Relaxed structures from a DFT study of B on Ga's site next to Sc on Ga's site in GaN (P63mc)

They can include metastable forms, forms that only their symmetry keeps from distorting, and reference structures, such as a clean host or a free molecule. Many lattices were held, and may come from another functional. Learned potentials proposed many of the starting structures, and made any amorphous part.

A supercell with the defect (1 B, 76 Ga, 78 N and 1 Sc atoms), relaxed in r2SCAN:
156
Lattice="11.1438 -2.7574 5.1846 -1.592 -8.2721 10.3692 6.3679 -5.5148 -10.3692" pbc="T T T"
N 7.943 -6.393 -8.421
Ga 6.372 -7.343 -7.777
N 4.685 -4.646 -5.851
N 6.366 -7.35 -5.823
N 9.564 -7.367 -5.823
N 12.743 -7.351 -5.827
Ga 6.368 -9.192 -5.189
Ga 4.756 -6.454 -5.182
Ga 7.975 -6.453 -5.183
Ga 11.15 -6.435 -5.185
N 6.365 -9.194 -3.238
N 9.547 -9.194 -3.225
N 12.738 -9.188 -3.23
N 15.94 -9.153 -3.233
N 4.767 -6.44 -3.223
N 7.954 -6.438 -3.226
N 11.145 -6.432 -3.231
N 3.175 -3.679 -3.232
N 6.374 -3.668 -3.207
Ga 4.772 -10.116 -2.608
Ga 7.949 -10.106 -2.578
Ga 11.144 -10.107 -2.588
Ga 14.34 -10.091 -2.594
Ga 6.361 -7.363 -2.582
Ga 9.55 -7.352 -2.589
Ga 12.736 -7.35 -2.591
Ga 15.927 -7.297 -2.603
Ga 4.778 -4.594 -2.595
Ga 7.968 -4.596 -2.591
N 4.778 -10.114 -0.671
N 3.186 -1.83 -0.652
N 6.348 -12.848 -0.612
N 7.935 -10.1 -0.618
N 11.131 -10.113 -0.633
N 14.312 -10.126 -0.641
N 3.186 -7.374 -0.62
N 6.357 -7.373 -0.619
N 9.541 -7.355 -0.636
N 12.707 -7.358 -0.638
N 4.772 -4.596 -0.639
N 7.963 -4.603 -0.633
N 11.151 -4.593 -0.635
Ga 11.145 -11.956 -0.006
Ga 14.321 -11.959 -0.01
Ga 7.964 -11.947 -0.008
Ga 3.234 -9.213 0.047
Ga 6.321 -9.213 0.046
Ga 9.535 -9.192 0.005
Ga 12.726 -9.197 0.004
Ga 4.771 -6.432 0.001
Ga 7.947 -6.444 0.004
Ga 11.127 -6.435 0.003
Ga 14.292 -6.444 0
Ga 3.183 -3.67 -0.005
Ga 6.368 -3.679 -0.007
Ga 1.591 -0.909 -0.005
Ga 4.778 -11.892 0.074
N 14.325 -11.951 1.943
N 7.973 -11.944 1.94
N 3.178 -3.662 1.949
N 6.366 -3.677 1.948
N 9.549 -14.702 1.954
N 11.148 -11.951 1.95
N 3.414 -9.304 2.027
N 6.14 -9.305 2.026
N 9.492 -9.2 1.96
N 12.719 -9.198 1.96
N 1.623 -6.468 1.955
N 7.925 -6.47 1.958
N 4.772 -6.422 1.95
N 11.129 -6.441 1.957
N 9.544 -3.681 1.958
N 4.779 -11.683 2.081
Ga 9.556 -12.863 2.594
Ga 12.743 -12.862 2.606
Ga 6.367 -12.81 2.579
Ga 7.876 -10.121 2.591
Ga 11.112 -10.113 2.591
Ga 14.318 -10.121 2.603
B 4.778 -10.027 2.603
Ga 3.229 -7.398 2.593
Ga 6.318 -7.398 2.591
Ga 9.533 -7.361 2.596
Ga 12.727 -7.357 2.596
Ga 1.603 -4.611 2.589
Ga 4.77 -4.586 2.589
Ga 7.948 -4.612 2.589
Ga 11.142 -4.598 2.592
Ga 3.171 -1.818 2.593
Ga 6.368 -1.839 2.589
N 4.778 -9.967 4.212
N 6.466 -12.917 4.516
N 9.592 -12.867 4.548
N 1.601 -10.113 4.545
N 7.955 -10.115 4.541
N 11.142 -10.11 4.545
N 9.554 -7.352 4.548
N 12.739 -7.358 4.549
N 3.177 -7.323 4.542
N 6.377 -7.324 4.538
N 1.591 -4.594 4.542
N 4.782 -4.588 4.543
N 7.97 -4.584 4.544
N 11.148 -4.597 4.545
N 14.352 -15.606 4.576
N 12.769 -12.857 4.566
Sc 4.78 -11.885 5.065
Ga 3.207 -9.17 5.107
Ga 6.35 -9.171 5.104
Ga 12.737 -14.702 5.184
Ga 8.003 -11.959 5.185
Ga 11.174 -11.946 5.193
Ga 9.548 -9.192 5.181
Ga 12.74 -9.199 5.186
Ga 1.583 -6.427 5.188
Ga 4.778 -6.422 5.18
Ga 7.968 -6.422 5.181
Ga 11.148 -6.436 5.185
Ga 3.186 -3.683 5.187
Ga 6.373 -3.673 5.185
Ga 9.563 -3.666 5.185
N 12.729 -14.701 7.13
N 7.985 -11.955 7.139
N 11.208 -11.955 7.147
N 3.205 -9.2 7.083
N 6.356 -9.198 7.081
N 9.561 -9.195 7.135
N 1.586 -6.434 7.147
N 4.779 -6.429 7.132
N 7.969 -6.423 7.135
N 11.154 -6.434 7.139
Ga 9.588 -12.866 7.781
Ga 12.824 -12.877 7.78
Ga 1.603 -10.105 7.757
Ga 4.78 -10.106 7.786
Ga 7.955 -10.109 7.755
Ga 11.158 -10.115 7.776
Ga 3.187 -7.359 7.755
Ga 6.371 -7.357 7.755
Ga 9.557 -7.352 7.772
Ga -0.011 -7.346 7.793
N 4.776 -10.104 9.736
N 7.953 -10.111 9.715
N 11.144 -10.11 9.729
N 3.183 -7.357 9.714
N 6.364 -7.364 9.713
N 9.552 -7.356 9.726
Ga 7.961 -11.947 10.368
Ga 11.152 -11.946 10.371
Ga 3.182 -9.188 10.372
Ga 6.37 -9.192 10.377
Ga 9.548 -9.197 10.362
N 11.145 -11.944 12.327
N 6.373 -9.189 12.334
N 9.547 -9.198 12.314
Ga 7.967 -10.11 12.981
